Task: estimate the RPBE//rev-vdW-DF2 result for the reaction Ti(N(CH3)2)3(Cp)* → Ti(N(CH3)2)2(Cp)* + N(CH3)2* on Si-terminated C54-TiSi2(111) precovered with 3.3 N(CH3)2 per nm² (1.82 nm² surface supercell).
Answer: energy of the transition state relative to the gas-phase reactant 2.95 eV

Task: estimate the HSE result for a defect pair of substitutional fluorine on the oxygen site and substitutional nitrogen on the oxygen site in monoclinic ZrO₂ (charge +1, spin 1/2, on the O site with 3 Zr at a mean 2.09 Å and the O site with 3 Zr at a mean 2.09 Å, about C1 symmetry, nucleus: Zr with 5 O at 2.05 to 2.22 Å, 1 N at 2.13 Å and 1 F at 2.35 Å, 2.13 Å from the atom with the most spin) (remark: this charge is never the stable one; the isotropic part lacks core polarization).
Answer: axial ⁹¹Zr hyperfine coupling b (A∥ = a + 2b) -0.80 MHz